Calculations on an aluminum-for-scandium substitution (AlSc) in ScNbO4 (scandium orthoniobate) in C2/m, #12 (1 out of 6) with HSE yield an a of 12.71 angstrom, a lattice constant b of 3.868 angstrom, a unit-cell edge length c of 6.780 angstrom, a mean distance between the dopant and its 6 nearest neighbours of 1.956 angstrom and a relative change in volume per atom of -2.387 %.
Calculations on Co substituting for Ni (next to 2 In, 8 Ni and 2 Sn) in Ni6InSn in P4/mmm (1 in 24) with GGA-PBEsol yield an a of 3.681 angstrom, a unit-cell edge length c of 7.362 angstrom, a mean distance between the dopant and its 12 nearest neighbours of 2.600 angstrom and a relative change in volume per atom of 0.075 %.